Computed values

DFT (r2SCAN) run on amorphous phase of In-Ga-Zn-O with 1:4:1 cation stoichiometry, O atom (bonded to 2 Ga and 1 Zn; 2.98 Å from the defect) (the lower in coupling of 2 such) at an O vacancy holding one H (charge +1; as H on metal; the missing O was bonded to 2 Ga and 1 Zn; nearest metals Ga at 1.9 Å, Ga at 1.9 Å, Zn at 2.3 Å, Zn at 3.6 Å and Zn at 3.7 Å) (remark: such values missed their lab check; a learned potential made the glass) finished: ¹⁷O quadrupolar coupling constant C_Q = 4.73 MHz, asymmetry parameter of the nuclear quadrupole interaction = 0.30
HSE06 on r2SCAN geometries run on amorphous In-Ga oxide (In:Ga = 2:1), O atom (of a hydroxyl; neighbours In at 2.17 Å (which has 6 O), In at 2.20 Å (6 O), In at 2.27 Å (6 O); H at 0.974 Å; 0.97 Å from the defect) at an O vacancy holding two H (charge +2; as one H on metal and a hydroxyl; the missing O was bonded to 1 In and 2 Ga; nearest metals Ga at 2.0 Å, Ga at 2.1 Å, In at 2.4 Å, In at 3.0 Å and Ga at 3.7 Å) (remark: such values missed their lab check; a learned potential made the glass) finished: ¹⁷O quadrupolar coupling constant C_Q = -5.45 MHz, asymmetry parameter of the nuclear quadrupole interaction = 0.41
DFT (r2SCAN) run on amorphous phase of In-Ga-Zn-O with 4:1:1 cation stoichiometry, O atom (bonded to 4 In; 3.58 Å from the defect) at an O vacancy holding one H (charge -1; as H on metal; the missing O was bonded to 4 In; nearest metals In at 1.8 Å, In at 2.1 Å, In at 2.5 Å, In at 2.5 Å and Ga at 3.4 Å) (remark: such values missed their lab check; a learned potential made the glass; it may ionize in a larger cell; metals trap two of the electrons, and in HSE06 such forms are almost never as stable as charge +1) finished: ¹⁷O quadrupolar coupling constant C_Q = 2.01 MHz, asymmetry parameter of the nuclear quadrupole interaction = 0.43
DFT (r2SCAN) run on amorphous Ga-Zn mixed oxide with a molar Ga-to-Zn ratio of 1:5, O atom (bonded to 4 Zn; 3.71 Å from the defect) at an O vacancy holding two H (charge +2; as one H on metal and a hydroxyl; the missing O was bonded to 1 Ga and 3 Zn; nearest metals Ga at 1.7 Å, Zn at 2.1 Å, Zn at 2.1 Å, Zn at 2.3 Å and Zn at 3.4 Å) (remark: such values missed their lab check; a learned potential made the glass; the sign means little, as η is near 1) finished: ¹⁷O quadrupolar coupling constant C_Q = -2.02 MHz, asymmetry parameter of the nuclear quadrupole interaction = 0.92
HSE06 on r2SCAN geometries run on amorphous In-Ga oxide (In:Ga = 1:2), O atom (bonded to 2 In and 1 Ga; to 2 In and 2 Ga without the defect; 3.59 Å from the defect) at interstitial H (charge +1; as a hydroxyl; nearest metals Ga at 2.4 Å, In at 2.8 Å, Ga at 2.8 Å, In at 3.0 Å and Ga at 3.1 Å) (remark: such values missed their lab check; a learned potential made the glass) finished: ¹⁷O quadrupolar coupling constant C_Q = 5.23 MHz
DFT (r2SCAN) run on amorphous In-Zn oxide (In:Zn = 5:1), O atom (bonded to 2 In and 2 Zn; 3.04 Å from the defect) at an O vacancy (charge +2; the missing O was bonded to 2 In and 1 Zn; nearest metals Zn at 2.1 Å, In at 2.5 Å, In at 2.5 Å, Zn at 2.6 Å and In at 3.4 Å) (remark: such values missed their lab check; a learned potential made the glass) finished: ¹⁷O quadrupolar coupling constant C_Q = -3.15 MHz, asymmetry parameter of the nuclear quadrupole interaction = 0.72
HSE06 on r2SCAN geometries run on amorphous Ga2O3, O atom (bonded to 3 Ga at 1.84 to 1.90 Å) (the higher in coupling of 2 such), quenched, defect-free, sample ID 6 (remark: such values missed their lab check; a learned potential made the glass) finished: ¹⁷O quadrupolar coupling constant C_Q = 5.43 MHz
LAK on r2SCAN geometries run on amorphous Ga-Zn mixed oxide with a molar Ga-to-Zn ratio of 1:1, O atom (bonded to 1 Ga and 3 Zn; to 2 Ga and 1 Zn without the defect; 3.22 Å from the defect) at interstitial H (charge -1; as a hydroxyl; nearest metals Zn at 2.4 Å, Ga at 2.5 Å, Ga at 2.6 Å, Zn at 2.7 Å and Ga at 3.0 Å) (remark: such values missed their lab check; a learned potential made the glass; metals trap two of the electrons; includes a lasting rearrangement of the glass) finished: ¹⁷O quadrupolar coupling constant C_Q = 3.19 MHz
HSE06 on r2SCAN geometries run on amorphous In-Zn mixed oxide with a molar In-to-Zn ratio of 2:1, O atom (bonded to 3 In and 1 Zn; 3.78 Å from the defect) at interstitial H (charge +1; as a hydroxyl; nearest metals Zn at 2.3 Å, In at 2.6 Å, In at 2.7 Å, In at 2.8 Å and In at 3.0 Å) (remark: such values missed their lab check; a learned potential made the glass) finished: ¹⁷O quadrupolar coupling constant C_Q = 2.75 MHz
HSE06 on r2SCAN geometries run on amorphous phase of In-Ga-Zn-O with 2:1:3 cation stoichiometry, O atom (bonded to 2 In, 1 Ga and 1 Zn; to 1 In, 1 Ga and 1 Zn without the defect; 3.79 Å from the defect) at an O vacancy holding one H (charge +1; as H on metal; the missing O was bonded to 1 In, 1 Ga and 1 Zn; nearest metals Zn at 1.9 Å, In at 2.2 Å, In at 3.0 Å, Zn at 3.1 Å and Zn at 3.1 Å) (remark: such values missed their lab check; a learned potential made the glass; includes a lasting rearrangement of the glass) finished: ¹⁷O quadrupolar coupling constant C_Q = 3.50 MHz
HSE06 on r2SCAN geometries run on amorphous In-Ga mixed oxide with a molar In-to-Ga ratio of 1:5, O atom (bonded to 3 Ga at 1.88 to 2.08 Å), quenched, defect-free, sample ID 5 (remark: such values missed their lab check; a learned potential made the glass) finished: ¹⁷O quadrupolar coupling constant C_Q = 4.33 MHz
LAK on r2SCAN geometries run on amorphous In-Zn mixed oxide with a molar In-to-Zn ratio of 1:3, O atom (bonded to 1 In and 3 Zn; 3.63 Å from the defect) at interstitial H (charge -1; as H on metal; nearest metals Zn at 1.6 Å, Zn at 1.7 Å, In at 3.0 Å, Zn at 3.0 Å and In at 3.1 Å) (remark: such values missed their lab check; a learned potential made the glass; the structure isn't a minimum in HSE06; usually not the lowest form at this charge) finished: ¹⁷O quadrupolar coupling constant C_Q = 1.55 MHz